Simulation summary

| crystal | symmetry | functional | formation energy [eV/atom] |
|---|---|---|---|
| intermetallic Ca6Ni2Sn7 | C2/m | DFT (PBE) | -0.6 |
| In2BP2Sb | I4mm | DFT (PBE) | 0.5 |